crystal, space group, case, method, remark, result
C4H8N2O4, "C2/m, monoclinic", +1.2% [100]/[010] shear strain, r2SCAN+D3(BJ), -, strain energy 0.046 meV/atom; stress in shear 0.136 GPa
Zr2Pt2GaBi, "I-42d, tetragonal", -, r2SCAN+D3(BJ)-ATM, doubtful, total (electronic + ionic) dielectric constant 21.7
InB6N4Sb3, "Imm2, orthorhombic", -, GGA-PBEsol, -, ΔEf 0.51 eV per atom
SbTeSe3, "P2_1/m, monoclinic", at 3 GPa, r²SCAN, doubtful: the cell's symmetry or starting geometry may have kept it from a lower structure, cell length a 6.093 Å; b-axis length 4.218 Å; unit-cell parameter c 10.87 Å; density 5.828 g/cm3; average nearest-neighbor distance 2.626 Å; shortest Se–neighbor distance in the first coordination shell 2.455 Å
Ti4MoCu3, "P4/mmm, tetragonal", "-2.4% [100] uniaxial strain, lateral dimensions fixed", MACE-MPA-0 (machine-learned potential), -, strain energy 4.871 meV/atom; applied uniaxial stress (σ > 0 for tension) -4.357 GPa
In2SnGeGa2S6, Amm2, -, r2SCAN+SOC, -, calculated VBM–CBM gap 0.00 eV
In2B3N5, I-4m2, -, HSE, -, calculated smallest valence-to-conduction band gap at the same k-point 1.700 eV
Ca4ZnO5, "I4, tetragonal", -, MACE-MPA-0 (machine-learned potential), -, bulk modulus B 102 GPa